Computed values

Crystal; Case; Functional; Remark; Thermochemical threshold at 0 K [eV]
Cl⁻ formation from gaseous AlCl3(OH2) by electron-induced ion-pair dissociation, leaving AlCl2(OH2)⁺; -; r2SCAN-D4//ωB97X-D3(BJ); not checked against measurements; 7.99
gas-phase dissociative ionization e⁻ + tBuCOOH → CH3C(CH2)(CH3)C(O)OH + H⁺ + 2 e⁻; parent molecule: pivalic acid; CCSD(T)//ωB97X-D3(BJ); -; 17.95
dissociative electron attachment to gas-phase GeCl(OH) forming OH⁻ and GeCl; -; B2GP-PLYP-D3(BJ)//ωB97X-D3(BJ); not checked against measurements; 2.72
gas-phase DEA channel Ru(CO)3(PH3) + e⁻ → Ru(CO)2(PH3)⁻ + CO; -; r2SCAN-D4//ωB97X-D3(BJ); not checked against measurements; 0.57
F⁻ formation from gaseous SiHF3 by electron-induced ion-pair dissociation, leaving SiHF2⁺; -; B2GP-PLYP-D3(BJ)//ωB97X-D3(BJ); not checked against measurements; 11.94
reaction SF3Cl(g) + e⁻ → SF2Cl⁺(g) + F(g) + 2e⁻; -; r2SCAN-D4//ωB97X-D3(BJ); not checked against measurements; 11.97
ionizing collision of an electron with a free CHFCl2 molecule producing CHFCl + Cl⁺ + 2e; -; B2GP-PLYP-D3(BJ)//ωB97X-D3(BJ); this method's mean absolute error is over its lab check's limit; 16.20
F⁻ formation from gaseous CoF(CO) by electron-induced ion-pair dissociation, leaving Co(CO)⁺; -; B2GP-PLYP-D3(BJ)//ωB97X-D3(BJ); not checked against measurements; 9.10